Simulation summary

compound & symmetry & functional & remark & result \\
\hline
CaYIn$_4$O$_8$ & R3m & DFT (r2SCAN) & - & ω$_p$ 2.44 eV; v$_F$,rms 5.62 ×10⁵ m/s; figure of merit ρ$_{0λ}$ 47.5 ×10⁻¹⁶ Ω m²; smallest intraband plasma frequency 2.25 eV; Drude plasma energy (maximum over directions) 2.79 eV; ρ$_{0λ}$ along the best axis 37.7 ×10⁻¹⁶ Ω m² \\
TlAg2YBr6 & R3 & r2SCAN+rVV10 shifted to the HSE06 gap & - & RI (long-wavelength limit) 2.03; electronic contribution to the dielectric constant 4.10; 589 nm refractive index 2.09; birefringence Δn at long wavelengths 0.007; birefringence at a wavelength of 589 nm 0.007; Abbe value 21 \\
YNi$_4$P$_3$ & P4/mmm & DFT (r2SCAN) & - & Y-4d N(E$_F$) per eV per Y atom 0.51; Ni-3d N(E$_F$) per eV per Ni atom 0.67; P-3p N(E$_F$) per eV per P atom 0.30 \\
BaC$_8$ & P6/mmm & DFT (r2SCAN) & metallic, and in good metals electrons carry most of the heat & ratio of bulk modulus to shear modulus 1.61; longitudinal elastic wave velocity (v$_l$) 8.66 km s⁻¹; transverse acoustic velocity 5.05 km s⁻¹; average sound velocity 5.60 km s⁻¹; Debye temperature T$_D$ 718 K; lower limit of lattice thermal conductivity 1.9 W m⁻¹ K⁻¹ \\